Simulation summary

Crystal & Space group & System & Functional & V/N [Å3/atom] \\
\hline
In1 N6 Sc2 Y3 & C2/m & +1.2% [010] uniaxial strain & MACE-MPA-0+D3(BJ) (machine-learned potential) & 13 \\
S4 Se2 Ti1 V2 & P-3m1 & - & vdW-DF & 21 \\